amorphous SiO2 with 4.1 Si-CH3 per nm², reaction HfCp(NMe2)3 → Hf(C5H5)(NMe2)2* + NMe2* (opening one of the surface's Si-O bonds; HfCp(NMe2)3 = (cyclopentadienyl)tris(dimethylamido)hafnium), 1.45 nm² cell / r²SCAN+rVV10 (remark: may include the release of crowding strain; one patch of a glass that a learned potential made; the slab may have a lower form) / length of the Hf-O bond created by the reaction, measured in the product 1.97 Å / length of the N-Si bond created by the reaction, measured in the product 1.69 Å